Calculations on KCu2S2 [Imm2] with rev-vdW-DF2 yield a net magnetic moment μ of 0.00 μB/atom.
Experimentally, SnWO4 (β, P213) has an optical gap of 2.91 eV (powder, microcubes). With DFT-HSE06, we obtain for SnWO4 [I41/a] a calculated energy band gap of 3.22 eV.
Calculations on Be(N3)Cl [P2/c] with DFT-r2SCAN yield an ε_inf of 2.82, a frequency of the lowest-lying optic mode at the zone centre of 37 cm⁻¹, a highest zone-centre phonon wavenumber with the longitudinal-optical (LO) correction of 2446 cm⁻¹, a total hyperbolic bandwidth of 426 cm⁻¹ and a lowest polar transverse optical phonon frequency ωTO of 227 cm⁻¹.
With DFT-r2SCAN, we obtain for AcAl3S6 [R3] a crystallographic density Dx of 3.71 g/cc, a ΔE vs. competing phases of 26 meV/atom and an atomization energy per atom of 4.77 eV per atom.
Calculations on TlPb2Te2Br [I4/mmm] with DFT-HSE06 yield a calculated energy band gap of 1.59 eV.
Calculations on ZnC2 (zinc acetylide) [P-6m2] with DFT (LDA) yield a formation energy of 0.04 eV per atom.
Calculations on Li3VS4 [I-42m] with GW (G0W0 from r2SCAN) yield a calculated energy band gap of 3.18 eV.
Calculations on HfReTc [Imma] with isotropic Eliashberg theory in PBEsol yield an isotropic Eliashberg Tc of 14.0 K.
With DFT-r2SCAN, we obtain for ScHfN2 [R-3m] a minimum ħω_p over polarizations of 6.77 eV, an α_sol (flat surface) of 24 %, a quasi-static Q_LSPR (−ε1/ε2) at 633 nm of 6.94, a reflectivity at 633 nm of 90 %, an absolute reflectance anisotropy between polarizations at 633 nm of 2 points and a ratio of the second-largest to the largest principal plasma energy of 1.
With DFT-PBEsol, we obtain for L21 Ru2VGa an intrinsic resistivity at 300 K of 23.1 μΩ·cm.
Calculations on TbFe2B2 [I4/mmm] with DFT-PBEsol yield a formation energy of -0.48 eV per atom.
With DFT-r2SCAN, we obtain for NaMg2Se2Cl [Pmc21] (no spin) a crystallographic density Dx of 2.70 g/cc and an atomization energy per atom of 3.44 eV per atom.
Calculations on Sc3B2 [P-6m2] with DFT-r2SCAN yield a formation energy of -0.52 eV per atom.
With DFT-r2SCAN, we obtain for PdInSn [Pnma] a width of the photon-energy range with indefinite permittivity of 0.00 eV, a C* of 8, a color coordinate L* of 85, a CIE a* of -2, a colour coordinate b* of -8 and a minimum ħω_p over polarizations of 6.12 eV.
With DFT-HSE06, we obtain for LiMg3SiAs [Pmm2] a net magnetic moment μ of 0.00 μB/atom.
With r2SCAN+rVV10, for the best-conducting or the mean polarisation, we obtain for Na7TlSe2 [I4/mmm] a lowest plasmon energy for the most conductive or the average polarisation of 1.55 eV.
Calculations on Ba2InSbO6 [Fm-3m] with DFT-r2SCAN yield an ε_inf of 4.26, a frequency of the lowest-lying optic mode at the zone centre of 59 cm⁻¹, a highest zone-centre phonon wavenumber with the longitudinal-optical (LO) correction of 750 cm⁻¹ and a mean infrared-active phonon frequency of 171 cm⁻¹.
Calculations on CoCuBe2 [I4/mmm] with DFT-PBEsol yield a formation energy of -0.23 eV per atom.
With DFT-r2SCAN, we obtain for Sc2Re2C3 [C2/m] a crystallographic density Dx of 9.37 g/cc, a ΔE vs. competing phases of 1 meV/atom, an atomization energy per atom of 7.07 eV per atom and an electronic DOS g(EF) of 0.32 per eV per atom.
Calculations on Ba2Sb2P5Br [P21/m] with r2SCAN+rVV10 yield a volume of 29.2 Å³ per atom.
With DFT-r2SCAN, we obtain for TlGaO2 [Ima2] a net magnetic moment μ of 0.00 μB/atom.
With DFT-PBEsol, we obtain for B2 TiOs [Pm-3m] an electrical resistivity of a square nanowire 8 nm wide at 300 K of 23.9 μΩ·cm.
With anisotropic Eliashberg theory in PBEsol, we obtain for Lu2RuZn [Fm-3m] a Tc (aniso. Eliashberg) of 0.0 K.
With DFT-r2SCAN, we obtain for Ga3Al [Pm-3m] a volume of 17.1 Å³ per atom.
With r2SCAN+rVV10, we obtain for NiAs-type PtSb [P63/mmc] (wavelength: 633, thickness: 10) a minimum ħω_p over polarizations of 6.52 eV, a reflectivity at 633 nm of 70 %, a quasi-static Q_LSPR (−ε1/ε2) at 633 nm of 0.79, a color coordinate L* of 86, a CIE a* of -1 and a colour coordinate b* of 5.
With DFT-HSE06, we obtain for MnS2 [Pnnm] a calculated lowest direct bandgap of 1.24 eV.
With DFT-HSE06, we obtain for Na4TiO4 (sodium orthotitanate) [Cmcm] a calculated energy band gap of 4.92 eV.
Calculations on Ba5Hg3Pb3 [P-6m2] with DFT-PBE yield a crystallographic density Dx of 7.70 g/cc, a ΔE vs. competing phases of 121 meV/atom, an atomization energy per atom of 2.17 eV per atom and an electronic DOS g(EF) of 0.71 per eV per atom.
Calculations on Li5Sr2Sb4 [Immm] with r2SCAN+rVV10 yield a crystallographic density Dx of 4.36 g/cc, an atomization energy per atom of 2.95 eV per atom and an electronic DOS g(EF) of 0.303 per eV per atom.
Calculations on Al10SiO17 [P63mc] with DFT-HSE06 (remark: without LO-TO splitting) yield a maximum zone-center phonon frequency (no LO-TO splitting) of 1269 cm⁻¹.
With r2SCAN, averaged at 300 K, we obtain for Ge2SiSe4 [Pc] a ⟨mh*⟩ of 0.43 m_0.
With DFT-PBEsol, we obtain for YMgZn2 [Fm-3m] an intrinsic resistivity at 300 K of 11.7 μΩ·cm.